Calculated properties

r2SCAN+rVV10 predicts that TmRbS2 [R-3m] has a rigidity modulus of 32.4 GPa, an elastic modulus (E) of 80.3 GPa, a Poisson ratio of 0.24, a mass per unit volume of 5.08 g cm⁻³, a bulk modulus (K) of 51.4 GPa and a universal anisotropic index of 0.59.
r2SCAN gives Sc5Rh6In [Cmmm] a rigidity modulus of 67.4 GPa, an elastic modulus (E) of 177 GPa, a Poisson ratio of 0.31, a mass per unit volume of 8.05 g cm⁻³, a bulk modulus (K) of 155 GPa and a universal anisotropic index of 0.00.
r2SCAN+U gives FeBO3 [Pnma] a rigidity modulus of 90.8 GPa, an elastic modulus (E) of 234 GPa, a Poisson ratio of 0.29, a mass per unit volume of 4.10 g cm⁻³, a bulk modulus (K) of 183 GPa and a universal anisotropic index of 0.33. In the lab, FeBO3 (trigonal, R-3c) shows a shear modulus of 115.1 GPa (298 K, Hill average of single-crystal stiffnesses, Brillouin scattering), a Poisson's ratio of 0.28 (298 K, Hill average from measured single-crystal stiffnesses, Brillouin scattering), a density of 4.28 g/cm³ (298 K, X-ray density) and a bulk modulus of 223.5 GPa (298 K, adiabatic, Hill average from measured single-crystal stiffnesses, Brillouin scattering).
r2SCAN gives AlPd3Sc4 [P4/mmm] a rigidity modulus of 40.8 GPa, an elastic modulus (E) of 108 GPa, a Poisson ratio of 0.33, a mass per unit volume of 5.97 g cm⁻³, a bulk modulus (K) of 106 GPa and a universal anisotropic index of 0.53.
r2SCAN predicts that SnCoS [Pmn21] has a rigidity modulus of 72.5 GPa, an elastic modulus (E) of 180 GPa, a Poisson ratio of 0.24, a mass per unit volume of 6.97 g cm⁻³, a bulk modulus (K) of 116 GPa and a universal anisotropic index of 0.78.
r2SCAN gives MgNiGa [Imma] a rigidity modulus of 68.5 GPa, an elastic modulus (E) of 171 GPa, a Poisson ratio of 0.24, a mass per unit volume of 5.87 g cm⁻³, a bulk modulus (K) of 111 GPa and a universal anisotropic index of 0.22.
r2SCAN gives SnCu3Se2S2 [C2] a rigidity modulus of 26.3 GPa, an elastic modulus (E) of 70.4 GPa, a Poisson ratio of 0.34, a mass per unit volume of 5.33 g cm⁻³, a bulk modulus (K) of 74.0 GPa and a universal anisotropic index of 0.94.
r2SCAN+rVV10 gives IrTi3S8 [R-3m] a rigidity modulus of 19.1 GPa, an elastic modulus (E) of 49.2 GPa, a Poisson ratio of 0.29, a mass per unit volume of 4.24 g cm⁻³, a bulk modulus (K) of 32.8 GPa and a universal anisotropic index of 6.6.
r2SCAN gives InZnEr [P63/mmc] a rigidity modulus of 50.0 GPa, an elastic modulus (E) of 122 GPa, a Poisson ratio of 0.22, a mass per unit volume of 8.79 g cm⁻³, a bulk modulus (K) of 71.6 GPa and a universal anisotropic index of 0.40.
r2SCAN predicts that CrMn3As4 [P2/m] has a rigidity modulus of 46.5 GPa, an elastic modulus (E) of 112 GPa, a Poisson ratio of 0.21, a mass per unit volume of 6.16 g cm⁻³, a bulk modulus (K) of 64.1 GPa and a universal anisotropic index of 0.33.
r2SCAN gives AgP2 [P21/c] a rigidity modulus of 29.5 GPa, an elastic modulus (E) of 77.8 GPa, a Poisson ratio of 0.32, a mass per unit volume of 4.96 g cm⁻³, a bulk modulus (K) of 71.4 GPa and a universal anisotropic index of 2.0. Experiment gives AgP2 (P21/c) a density of 5.01 g/cm³.
r2SCAN gives Ga2Y3Ge2 [C2/m] a rigidity modulus of 50.0 GPa, an elastic modulus (E) of 124 GPa, a Poisson ratio of 0.24, a mass per unit volume of 5.91 g cm⁻³, a bulk modulus (K) of 78.4 GPa and a universal anisotropic index of 1.0.